Computed values

Compound & Symmetry & System & Method & Result \\
\hline
ordered Cd0.25Zn0.75Te (11-20) & R3m, #160 & slab thickness = 8.7 Å & HLE16 & ionization potential 6.8 eV \\
CrP & P-6m2 & S substituting for P, 25% S & PBEsol+DMFT & largest long-lived d-shell local moment in the paramagnetic state 0.207 Bohr magnetons; largest equal-time local magnetic moment of any d shell 1.927 Bohr magnetons \\
Sc1 Te1 Zr1 (101) & P4/nmm, #129 & slab thickness = 10.9 Å & PET-OMat-S (machine-learned potential) & surface energy γ 1.2 J/m2 \\
CaAl4 & I4/mmm & (100) surface, 10.7 Å film & r2SCAN & surface energy γ 0.9 J/m2 \\